With HISS, we obtain for Pb3Sn3SeTe5 (#10) a calculated VBM–CBM gap of 0.22 eV.
Calculations on HfPt2Pb (#123) with PBEsol yield a calculated VBM–CBM gap of 0.00 eV.
In the lab, NaInO2 (R-3m) shows a band gap of 3.9 eV (powder). Calculations on NaInO2 (#166) with OFR2 yield a calculated VBM–CBM gap of 2.13 eV.
With HSE06, we obtain for TiTa2W8 (#12) a calculated VBM–CBM gap of 0.00 eV.
Calculations on MgIn2 (#15) with r2SCAN yield a calculated VBM–CBM gap of 0.00 eV.
Calculations on FeNi5Pt (#44) with r2SCAN yield a calculated VBM–CBM gap of 0.00 eV.
With HSE06, we obtain for a (110)-oriented surface of L-Mg2NF (film thickness 8.9 Å) a calculated VBM–CBM gap of 1.94 eV.
Calculations on Co3Ge2 (#166) with LDA+SOC yield a calculated VBM–CBM gap of 0.00 eV.
With HISS+SOC, we obtain for a (010)-oriented surface of Cs2Li3Br5 (#12) (film thickness 8.7 Å) a calculated VBM–CBM gap of 5.74 eV.
With HSE06, we obtain for a (101)-oriented surface of CaBi2F8 (#139) (film thickness 10.0 Å) a calculated VBM–CBM gap of 5.76 eV.
Calculations on a (0001)-oriented surface of Ca2RuZn6 (#164) (film thickness 11.6 Å) with HSE06 yield a calculated VBM–CBM gap of 0.00 eV.
With HISS, we obtain for a (110)-oriented surface of Hf2FeIn (#123) (film thickness 4.3 Å) a calculated VBM–CBM gap of 0.00 eV.
Calculations on a (10-10)-oriented surface of Ti2Co3Si (#194) (film thickness 4.1 Å) with HISS yield a calculated VBM–CBM gap of 0.00 eV.
With mBEEF, we obtain for a (100)-oriented surface of RuPt4Pd3 (#139) (film thickness 9.7 Å) a calculated VBM–CBM gap of 0.00 eV.
With N12-SX, we obtain for LuHOSe (#11) a calculated VBM–CBM gap of 3.08 eV.
With PBEsol+DMFT, we obtain for ScZrRuIr (#44) a calculated VBM–CBM gap of 0.00 eV.